MgBeCl4 (space group I-4); GGA-PBE; computed lowest direct bandgap: 5.77 eV
Ni2S5 (space group P21); GGA-PBE; computed lowest direct bandgap: 0.56 eV